{"formula": "Ir(111), with a quarter layer of O in fcc hollows (2×2)", "case": "C atom (bonded to O and Co; one of 2 alike) of intact adsorbed Co(CO)3(NO), coverage 0.98 per nm²", "xc": "r2SCAN+rVV10", "remark": "partly dissociated, with a bond stretched by over 18%; at best metastable, as a reacted form is lower", "bond length d(C-O) [Å]": 1.14, "bond length d(C-Co) [Å]": 1.77, "vertical offset Δz from the highest non-H atom of the pre-adsorption surface [Å]": 1.9}
{"formula": "bare Si(111), with adatoms and rest atoms (2×2)", "case": "C atom (in CO; bonded to O, and to 2 Si of the surface) of reacted CO (inserted into a surface Si-Si bond), coverage 0.65 per nm²", "xc": "r2SCAN+rVV10", "remark": "the real surface's full reconstruction is left out; other products may be lower", "bond length d(C-O) [Å]": 1.19, "length of the shortest bond from carbon to surface silicon [Å]": 1.97, "maximum bond length r_max(C–Si_surf) [Å]": 2.05, "vertical offset Δz from the highest non-H atom of the pre-adsorption surface [Å]": 0.5}
{"formula": "Ru(0001), with a quarter layer of O in hcp hollows (2×2)", "case": "C atom (bonded to O and Co, and to 3 Ru of the surface; one of 3 alike) of intact adsorbed Co(CO)3(NO), coverage 0.99 per nm²", "xc": "r2SCAN+rVV10", "bond length d(C-O) [Å]": 1.23, "bond length d(C-Co) [Å]": 1.87, "length of the shortest bond from carbon to surface ruthenium [Å]": 2.16, "maximum bond length r_max(C–Ru_surf) [Å]": 2.17, "vertical offset Δz from the highest non-H atom of the pre-adsorption surface [Å]": 0.4}
{"formula": "bare W(110)", "case": "C atom (bonded to O and W; one of 3 alike) of intact adsorbed W(CO)6, coverage 0.88 per nm²", "xc": "r2SCAN+rVV10", "remark": "partly dissociated, with a bond stretched by over 18%; at best metastable, as a reacted form is lower", "bond length d(C-O) [Å]": 1.14, "bond length d(C-W) [Å]": 2.00, "vertical offset Δz from the highest non-H atom of the pre-adsorption surface [Å]": 3.6}